Calculated properties

Co2Pt (Cmcm) by r²SCAN → unscreened plasma energy of free electrons 5.40 eV, least unscreened plasma energy over polarisations 5.23 eV, plasmonic quality −ε1/ε2 at 633 nm 0.37, sunlight absorbed by an opaque piece 31 %, daylight through a 10 nm film 14 %, width of hyperbolic range 0.00 eV
monoclinic Sc$_6$BiSb$_5$ (C2/m) by r2SCAN+rVV10 → unscreened plasma energy of free electrons 2.69 eV, lowest plasmon 15.62 eV, sunlight absorbed by an opaque piece 55 %, daylight through a 10 nm film 28 %, width of hyperbolic range 0.00 eV, mean interband ε2 from 800 to 2500 nm 12
rhombohedral nickel (R$\bar{3}$m) by r²SCAN → unscreened plasma energy of free electrons 6.78 eV, least unscreened plasma energy over polarisations 6.01 eV, plasmonic quality −ε1/ε2 at 633 nm 0.72, sunlight absorbed by an opaque piece 26 %, daylight through a 10 nm film 19 %, width of hyperbolic range 0.00 eV; vs lab value: Ni (Fm-3m): plasma energy = 4.9 eV
tetragonal Ir$_2$HfIn (I4/mmm) by r²SCAN → unscreened plasma energy of free electrons 5.40 eV, least unscreened plasma energy over polarisations 2.39 eV, lowest plasmon 2.23 eV, width of clear window above plasmon 0.00 eV, sunlight absorbed by an opaque piece 44 %, daylight through a 10 nm film 21 %
Y6In5Al (Cmmm) by r²SCAN → unscreened plasma energy of free electrons 3.64 eV, least unscreened plasma energy over polarisations 3.59 eV, lowest plasmon 12.59 eV, plasmonic quality −ε1/ε2 at 633 nm 0.15, sunlight absorbed by an opaque piece 40 %, daylight through a 10 nm film 18 %
tetragonal KIr$_4$O$_8$ (I4/m) by r²SCAN → unscreened plasma energy of free electrons 1.19 eV, least unscreened plasma energy over polarisations 0.91 eV, lowest plasmon 21.49 eV, sunlight absorbed by an opaque piece 73 %, daylight through a 10 nm film 76 %, width of hyperbolic range 0.04 eV
Ca2Ag4Al3 (Cmce) by r²SCAN → unscreened plasma energy of free electrons 4.21 eV, least unscreened plasma energy over polarisations 3.72 eV, lowest plasmon 11.28 eV, plasmonic quality −ε1/ε2 at 633 nm 1.1, sunlight absorbed by an opaque piece 25 %, daylight through a 10 nm film 31 %
orthorhombic Ag$_2$Nb$_3$TeS$_6$ (Amm2) by r²SCAN → unscreened plasma energy of free electrons 2.08 eV, least unscreened plasma energy over polarisations 1.75 eV, lowest plasmon 0.71 eV, width of clear window above plasmon 0.11 eV, sunlight absorbed by an opaque piece 64 %, daylight through a 10 nm film 37 %
tetragonal MgGa$_2$Bi (P4/mmm) by r²SCAN → unscreened plasma energy of free electrons 7.66 eV, least unscreened plasma energy over polarisations 7.53 eV, lowest plasmon 13.32 eV, plasmonic quality −ε1/ε2 at 633 nm 0.71, sunlight absorbed by an opaque piece 22 %, daylight through a 10 nm film 12 %
tetragonal BaSrCa$_2$Au (P4/mmm) by r²SCAN → unscreened plasma energy of free electrons 2.92 eV, least unscreened plasma energy over polarisations 2.76 eV, lowest plasmon 3.80 eV, width of clear window above plasmon 0.18 eV, plasmonic quality −ε1/ε2 at 633 nm 1.2, sunlight absorbed by an opaque piece 35 %
tetragonal BaPd$_2$AuP (P4/nmm) by r²SCAN → unscreened plasma energy of free electrons 2.62 eV, least unscreened plasma energy over polarisations 1.97 eV, lowest plasmon 11.42 eV, sunlight absorbed by an opaque piece 52 %, daylight through a 10 nm film 31 %, width of hyperbolic range 0.00 eV
Sc5PtIn4 (P4/mmm) by r²SCAN → unscreened plasma energy of free electrons 4.04 eV, least unscreened plasma energy over polarisations 3.64 eV, lowest plasmon 12.71 eV, sunlight absorbed by an opaque piece 46 %, daylight through a 10 nm film 28 %, width of hyperbolic range 0.00 eV
ScZrAs2 (P4/mmm) by r²SCAN → unscreened plasma energy of free electrons 4.94 eV, least unscreened plasma energy over polarisations 4.83 eV, lowest plasmon 18.04 eV, sunlight absorbed by an opaque piece 54 %, daylight through a 10 nm film 39 %, width of hyperbolic range 0.00 eV
cubic MgHfRuRh (F$\bar{4}$3m) by r²SCAN → unscreened plasma energy of free electrons 5.78 eV, lowest plasmon 13.90 eV, plasmonic quality −ε1/ε2 at 633 nm 0.41, sunlight absorbed by an opaque piece 43 %, daylight through a 10 nm film 39 %, mean interband ε2 from 800 to 2500 nm 22
hexagonal IrAl$_3$ (P6$_3$/mmc) by r²SCAN → unscreened plasma energy of free electrons 3.41 eV, least unscreened plasma energy over polarisations 3.33 eV, lowest plasmon 19.68 eV, sunlight absorbed by an opaque piece 62 %, daylight through a 10 nm film 37 %, width of hyperbolic range 0.00 eV
Pt6SnBi (P4/mmm) by r²SCAN → unscreened plasma energy of free electrons 3.09 eV, least unscreened plasma energy over polarisations 2.82 eV, lowest plasmon 21.64 eV, sunlight absorbed by an opaque piece 44 %, daylight through a 10 nm film 12 %, width of hyperbolic range 0.00 eV
La3Mg2Ga9 (Immm) by r²SCAN → unscreened plasma energy of free electrons 3.18 eV, least unscreened plasma energy over polarisations 2.65 eV, lowest plasmon 13.31 eV, plasmonic quality −ε1/ε2 at 633 nm 0.03, sunlight absorbed by an opaque piece 37 %, daylight through a 10 nm film 16 %
orthorhombic Ba$_3$Zn$_2$Ga$_3$ (Cmcm) by r²SCAN → unscreened plasma energy of free electrons 2.75 eV, least unscreened plasma energy over polarisations 1.92 eV, lowest plasmon 9.89 eV, sunlight absorbed by an opaque piece 48 %, daylight through a 10 nm film 28 %, width of hyperbolic range 0.00 eV
tetragonal Sc$_3$RuAu$_2$ (P4/mmm) by r²SCAN → unscreened plasma energy of free electrons 5.38 eV, least unscreened plasma energy over polarisations 5.17 eV, lowest plasmon 12.03 eV, plasmonic quality −ε1/ε2 at 633 nm 0.11, sunlight absorbed by an opaque piece 43 %, daylight through a 10 nm film 37 %
monoclinic Ba$_3$Ge$_2$Bi$_3$ (C2/m) by r2SCAN+rVV10 → unscreened plasma energy of free electrons 2.84 eV, least unscreened plasma energy over polarisations 2.56 eV, lowest plasmon 11.20 eV, sunlight absorbed by an opaque piece 52 %, daylight through a 10 nm film 35 %, width of hyperbolic range 0.00 eV
MgPd3Ag2 (Cmmm) by r²SCAN → unscreened plasma energy of free electrons 5.67 eV, least unscreened plasma energy over polarisations 5.45 eV, plasmonic quality −ε1/ε2 at 633 nm 0.48, sunlight absorbed by an opaque piece 36 %, daylight through a 10 nm film 29 %, width of hyperbolic range 0.00 eV
orthorhombic CaAu$_{10}$Sn (Pmmm) by r²SCAN → unscreened plasma energy of free electrons 4.76 eV, least unscreened plasma energy over polarisations 4.06 eV, plasmonic quality −ε1/ε2 at 633 nm 0.76, sunlight absorbed by an opaque piece 33 %, daylight through a 10 nm film 35 %, width of hyperbolic range 0.00 eV
rhombohedral Zr$_3$O$_2$ (R$\bar{3}$c) by r²SCAN → unscreened plasma energy of free electrons 1.63 eV, least unscreened plasma energy over polarisations 1.45 eV, lowest plasmon 14.91 eV, sunlight absorbed by an opaque piece 46 %, daylight through a 10 nm film 27 %, width of hyperbolic range 0.00 eV
cubic NbMn$_4$Ru (F$\bar{4}$3m) by r²SCAN → unscreened plasma energy of free electrons 2.19 eV, lowest plasmon 10.02 eV, sunlight absorbed by an opaque piece 38 %, daylight through a 10 nm film 12 %, mean interband ε2 from 800 to 2500 nm 49